When a Si dangling bond (backed by two O and one Si) with Al in place of the Si near the interface of SiO2 on Si(001) (model 2) (0.9 Å from interface 1 on the amorphous SiO2 side) is calculated with TASK (remark: one site in one model; a metastable level in HSE06; the defect moves or rebonds away from this site; the carrier is trapped on other atoms nearby; the same calculation in HSE06 missed its lab check), the transition level above valence band of Si (0/-1) is 0.54 eV. We ran HSE on a Ti-on-Ga substitution adjacent to a Ge-on-Ga substitution in β-gallium oxide (charge +1, spin 1/2, on the Ga site with 4 O at a mean 1.84 Å and the Ga site with 6 O at a mean 2.00 Å, about C1 symmetry, nucleus: O with 2 Ga at 1.82 to 1.94 Å and 1 Ti at 2.00 Å, 2.0 Å from the atom with the most spin) and found that its principal ¹⁷O hyperfine value (smallest in size) is 0.64 MHz, its principal ¹⁷O hyperfine value (middle in size) is 6.55 MHz, its principal ¹⁷O hyperfine value (largest in size) is 8.44 MHz and its core-polarization part of the isotropic ¹⁷O hyperfine coupling is -0.13 MHz. When an O atom (neighbours Ga at 1.77 Å (which has 4 O), Ga at 1.78 Å (4 O); 3.11 Å from the defect) at interstitial H (charge -1; as H on metal; nearest metals Ga at 1.5 Å, In at 2.5 Å, Ga at 2.8 Å, Ga at 2.9 Å and Ga at 3.2 Å) in amorphous In-Ga-O with In:Ga = 1:5 is calculated with LAK ΔSCF on r2SCAN geometries (remark: not checked against measurements; a learned potential made the glass; usually not the lowest form at this charge; without the cell's charged background, about 0.2 eV higher per unit of positive charge), the core-level O 1s binding-energy shift (relative to its element's mean in the defect-free film) is -0.50 eV. When a (111)-oriented SrZrO3/BaZrO3 perovskite superlattice (3 + 1 cation monolayers per repeat, unstressed cell, P21, pseudocubic axes (a ≤ b ≤ c), single domain, 0 K, clamped (fixed strain)) is calculated with GGA-PBEsol (remark: not checked against measurements; the cell is polar, so this may be a frozen ferroelectric's response), the permittivity between fields of ±1 MV/cm (normal to the layers) is 42.6, the polarization induced by 1 MV/cm (normal to the layers) is 3.68 μC/cm² and the energy density stored at 1 MV/cm (normal to the layers) is 1.84 J/cm³. When an O atom (bonded to 2 In and 1 Ga; 2.57 Å from the defect) at an O vacancy holding one H (charge -1; as H on metal; the missing O was bonded to 2 In and 1 Ga; nearest metals Zn at 1.6 Å, Ga at 1.7 Å, In at 2.3 Å, In at 2.5 Å and In at 3.7 Å) in amorphous In-Ga-Zn oxide (In:Ga:Zn = 1:2:1) is calculated with HSE06 on r2SCAN geometries (remark: such values missed their lab check; a learned potential made the glass; metals trap two of the electrons, and in HSE06 such forms are almost never as stable as charge +1), the quadrupole coupling C_Q of ¹⁷O is -3.83 MHz. When a N-on-Te substitution in cubic zinc telluride (net charge -1 e) is calculated with HSE06 (partly with r2SCAN force constants) + T-matrix (remark: not checked against measurements; the defect's scattering is probably a little low; a charged defect's resonance can depend on the cell's size), the lowest resonant phonon-scattering frequency (sharp or broad, from the scattering phase shifts) is 2.4 THz. We ran LAK ΔSCF on r2SCAN geometries on an O atom (of a hydroxyl; neighbours Ga at 1.88 Å (which has 5 O), Ga at 2.07 Å (5 O); H at 0.989 Å; 0.99 Å from the defect) at interstitial H (charge -1; as a hydroxyl; nearest metals Ga at 2.3 Å, Ga at 2.6 Å, Ga at 2.7 Å, Zn at 3.0 Å and Ga at 3.2 Å) in amorphous Ga-Zn-O with Ga:Zn = 5:1 (remark: a learned potential made the glass; metals trap two of the electrons; includes a lasting rearrangement of the glass; without the cell's charged background, about 0.2 eV higher per unit of positive charge) and found that its core-level O 1s binding-energy shift (relative to its element's mean in the defect-free film) is 0.69 eV. When a Ga atom (bonded to 4 O at 1.82 to 1.83 Å) in a-In–Ga–Zn–O with cation ratio In:Ga:Zn = 3:2:1 (quenched structure 8, no defects) is calculated with HSE06 on r2SCAN geometries (remark: such values missed their lab check; a learned potential made the glass), the quadrupole coupling C_Q of ⁷¹Ga is 10.3 MHz. When the reaction CH3* → CH2* + H* (decomposition of an adsorbed fragment; the group's H moves to a surface Si atom that is bonded to its site, and its C atom bonds to a surface Si atom that is bonded to its site) at neighbouring atoms of two dimers in one row (Si-CH3 and Si-H) on Si(001)-(2×1) reconstructed surface with no other adsorbates (lateral cell size 2.36 nm²) is calculated with r2SCAN+rVV10 (remark: not checked against measurements), the reaction energy (to the product, at the best site found) is -0.07 eV. When O interstitial near the amorphous Al2O3/amorphous In3GaZn2O8 interface (3.6 Å into the amorphous Al2O3 from interface 1, bonded to 1 Al + 1 In + 1 O at charge +1, bonded to 3 Al at charge -2) is calculated with HSE (remark: one site in one model; this method missed its lab check), the isotropic O-17 hyperfine coupling of the atom with the most spin (charge state -1) is -55.3 MHz. When the Sn_2 cluster on a 1T-SnS2 monolayer (most stable configuration found, no reaction with the surface) is calculated with r2SCAN+rVV10 (remark: this method missed its lab check), the binding energy per atom against isolated adatoms (positive if bound) is 0.08 eV, the energy to detach one atom as an isolated adatom is 0.15 eV and the binding energy per atom against free atoms (positive if bound) is 2.40 eV. When an O vacancy near the interface of orthorhombic Hf0.5Zr0.5O2(100) on amorphous SiO2 (3.0 Å into the orthorhombic Hf0.5Zr0.5O2 from interface 1, total charge +2, reaction: H in the O vacancy + H on a nearby anion → the vacancy + H2) is calculated with r2SCAN + transition-state theory with a kT/h prefactor (remark: one path at one site in one model; not checked against measurements), the log10 of the zero-point-corrected reverse rate per second (at 125 °C) is 9.4 and the log10 of the zero-point-corrected reverse rate per second (at 400 °C) is 11.0. When a surface Hf atom (bonded to 6 O and H; 1.2 Å below the adsorbate-free surface's top heavy atom) beside intact adsorbed SiH4 on clean monoclinic HfO2(001) slab (areal coverage of 0.95 per square nanometer) is calculated with r2SCAN on r2SCAN+rVV10 geometries (remark: the surface is metastable, as it has a lower form; at best metastable, as a reacted form is lower; a bond of the surface opens), the Bader charge of Hf (ground state) is 2.60 e and the Bader charge of Hf (with the core hole, counting its charge) is 2.72 e. We ran LAK on r2SCAN geometries on an In atom (bonded to 4 O and 1 H; to 6 O without the defect; 2.03 Å from the defect) at an O vacancy with one H 3.6 Å away (charge -1; as H on metal; the missing O was bonded to 2 In and 1 Zn; the metals nearest to the vacant site are Zn at 1.4 Å, Ga at 1.5 Å, In at 2.4 Å, Zn at 2.9 Å and Zn at 3.5 Å) in non-crystalline InGaZnO4 formed by cooling at 3 kelvin per picosecond (remark: such values missed their lab check, which had only other elements; a learned potential made the glass; metals trap two of the electrons, and in HSE06 such forms are almost never as stable as charge +1) and found that its quadrupole coupling C_Q of ¹¹⁵In is -150 MHz. We ran r2SCAN+rVV10 on the reaction O-SiHMe2* + O3 → O-SiMe2(OOOH)* (oxidant's insertion; following O-H* + SiH2Me2 → O-SiHMe2* + H2; the grafted Si is bonded to one O of the surface) on hydroxylated (101) surface of α-cristobalite SiO2, 4.9 OH nm⁻², all single silanols (lateral cell area of 1.63 nm²) (remark: not checked against measurements; one determinant describes ozone poorly) and found that its activation barrier (from the adsorbed state) is 0.06 eV, its transition-state energy (relative to the separated reactants) is -0.31 eV, its reverse barrier is 3.59 eV and its overall barrier (largest rise from any state to a later one) is 0.06 eV. When an isolated slab with 8 metal-atom layers built from bulk P21/c Hf0.5Zr0.5O2 in the (-111) orientation (hafnium planes alternating with zirconium planes, each surface having 4 oxygen atom(s) per 44 Å² cell replaced with 2 fluorine atoms apiece) is calculated with PBEsol on r2SCAN+rVV10 geometries (remark: not checked against measurements), the magnitude of the difference between its faces' vacuum levels is 0.02 eV. We ran r2SCAN on HSE06 geometries on a H interstitial defect adjacent to a Hf-on-Y substitution in cubic yttrium oxide (S = 1/2 center of charge -1 and roughly C1 symmetry, on the Y site coordinated by 6 O at 2.28 Å on average) and found that its net spin on all the H atoms is 0.00 electrons, its net spin on all the Hf atoms is 0.00 electrons, its net spin on all the O atoms is 0.39 electrons and its net spin on all the Y atoms is 0.61 electrons. We ran rev-vdW-DF2 on r2SCAN+rVV10 geometries on the reaction Si-O + HBr → Si-Br + H-O of one molecule with one Si-O bond in non-crystalline SiOCN with 11 atom % H (represented by Si40O40N18C10H14) (lowest value found among bonds of this type) (remark: the same calculation in r2SCAN+rVV10 missed its lab check on reaction energies; the glass is a bond-switching model) and found that its reaction energy (from the free gas and the empty glass, negative if favourable) is -0.09 eV. When solid Sm(hfac)3(C3H4N2)2 (C3H4N2 has SMILES c1cn[nH]c1) (molecular crystal, space group P21/c, 4 formula units per primitive cell) is calculated with r2SCAN-D4//rev-vdW-DF2 (remark: the same calculation in rev-vdW-DF2 missed its lab check on differences between like compounds), the static sublimation energy (no vibrations) is 146.1 kJ/mol, the sublimation enthalpy at 298 K (estimated as the static energy minus 2RT) is 141.2 kJ/mol and the D4 dispersion part of the static sublimation energy is 94.9 kJ/mol. When a C atom (in C4H12NSi; bonded to 3 H and C; one of 2 alike) of the adsorbed product of the step Si-H* + SiH2(NEt2)2 → Si-SiH2(NEt2)* + HNEt2 on (100)-oriented Si0.5Ge0.5 in the 2×1 dimer reconstruction with one chemisorbed H at every dimer atom (areal coverage of 0.82 per square nanometer) is calculated with r2SCAN+rVV10 (remark: one random arrangement of the alloy; the product may have lower forms), the bond length C-H is 1.09 Å, the bond length C-C is 1.52 Å and the height above the adsorbate-free surface's top heavy atom is 3.7 Å. When an N-decorated As vacancy near the Al2O3 interface on the As-terminated GaAs(001) surface (0.7 Å beneath the top (001) surface of GaAs, As-terminated, in contact with Al2O3, interface 1) is calculated with HSE (remark: one site in one model; this method missed its lab check), the isotropic As-75 hyperfine coupling of the atom with the most spin (charge state +1) is 77.3 MHz. When a H interstitial defect adjacent to a Se-on-As substitution in ZB gallium arsenide (charge +1, spin 1/2, about C3v symmetry, nucleus: Ga with 1 H at 1.69 Å and 3 As at 2.42 Å, 3.45 Å from the atom with the most spin) is calculated with PBEsol on HSE06 geometries (remark: this charge is never the stable one), the net spin on the atom (in its Voronoi cell) is 0.122 electrons. We ran HSE06 on r2SCAN geometries on an O atom (bonded to 1 In and 2 Ga at 1.81 to 2.06 Å) in a-In–Ga–Zn–O with cation ratio In:Ga:Zn = 2:3:1 (quenched structure 3, no defects) (remark: such values missed their lab check; a learned potential made the glass) and found that its quadrupole coupling C_Q of ¹⁷O is 6.24 MHz. We ran LAK on r2SCAN geometries on an O atom (bonded to 3 In; 3.61 Å from the defect) at interstitial H (charge -1; as a hydroxyl; nearest metals In at 2.6 Å, In at 2.7 Å, In at 2.8 Å, In at 3.5 Å and In at 3.6 Å) in amorphous In2O3 (a-In2O3) (remark: such values missed their lab check; a learned potential made the glass; the structure isn't a minimum in HSE06; it may ionize in a larger cell; metals trap two of the electrons, and in HSE06 such forms are almost never as stable as charge +1; includes a lasting rearrangement of the glass) and found that its quadrupole coupling C_Q of ¹⁷O is 5.21 MHz. When the reaction Si3H8* → SiH3SiH2SiH2* + H* on Si-terminated MnP-type RhSi(011) (axes b < a < c) precovered with 4.4 PF3 per nm² (lateral cell area: 1.58 nm²) is calculated with harmonic transition-state theory on optB88-vdW//rev-vdW-DF2 (remark: the same calculation in rev-vdW-DF2 missed its lab check on clean surfaces' barriers; the saddle has no imaginary mode on a rigid slab), the log10 of the backward rate constant in s⁻¹ (300 °C, per site at unit coverages) is 8.9. We ran DD-r2SCAN on Nb on Mg's site in MgO (Fm-3m) (net spin 2 μB at charge +1 and 3 μB at charge 0) and found that its mass-weighted displacement ΔQ between the charge states (+1/0) is 1.09 amu^½ Å and its largest displacement of an atom between the charge states (+1/0) is 0.10 Å. We ran r2SCAN+rVV10 with HSE06 band edges on a P interstitial defect in zinc-blende cadmium telluride (F-43m, cubic) (remark: a lower state may be missing; spin-orbit coupling matters here, and is left out) and found that its transition level above valence band (+1/0) is 0.85 eV, its transition level below conduction band (+1/0) is 0.72 eV, its transition level above valence band (0/-1) is 1.11 eV and its transition level below conduction band (0/-1) is 0.46 eV. We ran r²SCAN on an O atom (bonded to 2 Ga and 2 Zn; 2.59 Å from the defect) at interstitial H (charge +1; as a hydroxyl; nearest metals Ga at 2.3 Å, Zn at 2.4 Å, Zn at 2.5 Å, Zn at 2.7 Å and Ga at 2.9 Å) in amorphous In-Ga-Zn oxide (In:Ga:Zn = 1:3:2) (remark: such values missed their lab check; a learned potential made the glass; includes a lasting rearrangement of the glass) and found that its quadrupole coupling C_Q of ¹⁷O is 1.73 MHz and its field-gradient asymmetry η is 0.84. We ran r²SCAN on a Cu-on-Zn substitution in zinc-blende ZnS (net spin moment: 1 μB for charge 0, 0 μB for charge -1) (remark: such values missed their lab check) and found that its relaxation energy (charge 0, from the geometry of charge -1) is 0.19 eV, its Huang Rhys factor (charge 0, from the geometry of charge -1) is 8.2, its effective phonon energy (charge 0, along the 0/-1 configuration coordinate) is 17 meV, its relaxation energy (charge -1, from the geometry of charge 0) is 0.21 eV, its Huang Rhys factor (charge -1, from the geometry of charge 0) is 8.7 and its effective phonon energy (charge -1, along the 0/-1 configuration coordinate) is 18 meV. We ran r²SCAN on Co_Si substitutional defect at the coincidence-site interface of tetragonal-phase WSi2(110) and Ti-terminated TiN(111) (most compressed Si site, solute density 1/0.71 nm⁻², coincidence cell 4:9, twist 0.2°, ε(TiN) = 1.2%, 0.4%) (remark: not checked against measurements; an idealized interface, with no sites tried inside the TiN; may not be fully relaxed) and found that its segregation energy from a substitutional site in bulk WSi2 (negative if bound) is -0.26 eV. When Al(C2H5)F* → Al(C2H5)* + F* over the clean Al-terminated D023-ZrAl3(110) surface is calculated with rev-vdW-DF2 (remark: this method puts whole depositions too far uphill), the reaction energy (each species adsorbed separately) is 0.15 eV. We ran r2SCAN+rVV10 on a surface In atom (bonded to 3 P, and to Cl of the adsorbate; 0.3 Å below the adsorbate-free surface's top heavy atom) beside the adsorbed product of the step TiCl4 → TiCl3* + Cl* on clean InP(110) (areal coverage of 0.68 per square nanometer) (remark: the product may have lower forms) and found that its shortest bond length In-P is 2.51 Å, its longest bond length In-P is 2.70 Å and its bond length In-Cl (to the adsorbate) is 2.38 Å.